compound	space group	case	method	remark	result
gaseous SnMe3(NHtBu)	-	name: (tert-butylamido)trimethyltin	ωB97M-V//ωB97X-D3(BJ)	the ion is at best metastable	contribution of tin 5p atomic orbitals to the molecular orbital holding the excess electron in the relaxed anion 32 %; contribution of tin 5s atomic orbitals to the molecular orbital holding the excess electron in the relaxed anion 18 %; contribution of nitrogen 2p atomic orbitals to the molecular orbital holding the excess electron in the relaxed anion 16 %; contribution of carbon 2p atomic orbitals to the molecular orbital holding the excess electron in the relaxed anion 14 %; contribution of carbon 2s atomic orbitals to the molecular orbital holding the excess electron in the relaxed anion 5 %; contribution of hydrogen 1s atomic orbitals to the molecular orbital holding the excess electron in the relaxed anion 5 %
β-Si3N4(0001) with 6.0 OH and 6.0 NH per nm²	-	reaction O-H* + HfCp2Me2 → O-Hf(C5H5)2Me* + CH4 (HfCp2Me2 = bis(cyclopentadienyl)dimethylhafnium), 1.50 nm² cell	rev-vdW-DF2//r²SCAN+rVV10	r2SCAN+rVV10 missed its lab check on barriers; the slab has a lower form	activation barrier from the adsorbed state 0.36 eV; ΔETS (vs. separated reactants) -0.22 eV
gas-phase MoCl3I fragmenting into MoCl3 and atomic iodine	-	-	B2GP-PLYP-D3(BJ)//ωB97X-D3(BJ)	not checked against measurements	bond dissociation energy at 0 K 2.36 eV
gaseous Sr(hfac)2	-	hfac: hexafluoroacetylacetonato	PBE0-D3(BJ)	-	central-atom-to-ligand Sr-O distance 2.392 Å; IAO partial charge of the central Sr atom 1.85 e; q_Bader(Sr), central atom 1.73 e
low-density a-InGaZnO4 (ρ = 4.75 g/cm³)	-	O atom (of a hydroxyl; neighbours In at 2.24 Å (which has 6 O), In at 2.25 Å (6 O), In at 2.26 Å (5 O); H at 0.976 Å; 0.98 Å from the defect) at interstitial H (charge -1; as a hydroxyl; nearest metals In at 2.7 Å, In at 2.8 Å, In at 2.8 Å, Ga at 2.8 Å and Ga at 2.9 Å)	r²SCAN ΔSCF	a learned potential made the glass; it may ionize in a larger cell; metals trap two of the electrons, and in HSE06 such forms are almost never as stable as charge +1; includes a lasting rearrangement of the glass; without the cell's charged background, about 0.2 eV higher per unit of positive charge	O 1s core-level shift (CLS) from the mean O binding energy in the pristine film 1.73 eV
B-Nb2O5	C2/c	Cr on Nb's site	r²SCAN	-	QTAIM charge of the Cr atom with the defect in the +1 charge state 2.28 e; QTAIM charge of the Cr atom with the defect in the 0 charge state 2.21 e; QTAIM charge of the Cr atom with the defect in the -1 charge state 2.10 e; QTAIM charge of the Cr atom with the defect in the -2 charge state 1.94 e
rearranged form of amorphous SiO2 with F	-	one impact of a neutral 25 eV Ar atom, incident along the normal, on a line that passes 0.81 Å from F at the top and 1.47 Å from Si 1.3 Å below the top, slab at 0 K, depths below the host's highest atom, negative above it	r²SCAN molecular dynamics	one trajectory, not a mean; a learned potential made the glass	shortest projectile–atom distance in the 1.2 fs snapshot 3.22 Å; shortest projectile–atom distance in the 7.1 fs snapshot 2.59 Å; shortest projectile–atom distance in the 13.1 fs snapshot 2.00 Å; shortest projectile–atom distance in the 19.6 fs snapshot 1.62 Å; shortest projectile–atom distance in the 21.1 fs snapshot 1.62 Å; shortest projectile–atom distance in the 27.9 fs snapshot 1.93 Å
pristine W(110)	-	reaction C4H10N* → C4H9N + H* at a full inhibitor layer of butylamine (bound by BuNH2 → C4H10N* + ½ H2; 6.1 per nm²), lateral cell area: 1.48 nm²	rev-vdW-DF2//r²SCAN+rVV10	r2SCAN+rVV10 missed its lab check on layers' densities and losses	ΔE‡ 0.98 eV; ΔE_rxn to the adsorbed products 0.43 eV; reaction energy with products at infinite separation 1.58 eV; product desorption energy 1.15 eV
wurtzite-structure (B4) CoO(0001) with 5.7 bridging OH per nm², standing in for the native oxide of cobalt	-	reaction Hf(OiPr)4 → Hf(OiPr)3* + OiPr* (Hf(OiPr)4 = tetraisopropoxohafnium), supercell area 1.40 nm², p_gas = 10 Pa	transition-state theory on rev-vdW-DF2//r²SCAN+rVV10	this method missed its lab check on sticking probabilities; includes a rearrangement of the surface; the saddle may be that of another motion; this method nearly closes the oxide's gap; with estimated vibrations	log10 of the first-order rate constant for reaction of the adsorbed species, in s⁻¹, at 250 °C 5.2
zinc-blende silicon carbide	-	P_C defect, defect charge of +1	PBEsol	-	separation between the phosphorus atom and each of its 4 nearest silicon atoms 2.14 Å; spring constant along the P–Si axis for each of the 4 nearest Si atoms 14.3 eV/Å²
an isolated pair of neutral Sc and I atoms	-	lowest electronic state found, relative to the separate atoms	scalar-relativistic PBE0	not checked against measurements	interaction energy ΔE_int at 1.2 Å 84.66 eV; interaction energy ΔE_int at 1.3 Å 58.14 eV; interaction energy ΔE_int at 1.4 Å 40.17 eV; interaction energy ΔE_int at 1.5 Å 27.40 eV; interaction energy ΔE_int at 1.6 Å 17.97 eV; interaction energy ΔE_int at 1.8 Å 6.443 eV
wurtzite-structure AlN containing 16.7 at.% zinc and 8.33 at.% vanadium relative to total cations	-	fully relaxed Al36Zn8V4N48 supercell, one special quasi-random structure	LDA	the gap is narrow, which makes responses unsure	static dielectric constant perpendicular to c at fixed strain 10.19; ε∥(0) for E ∥ c at fixed strain 12.22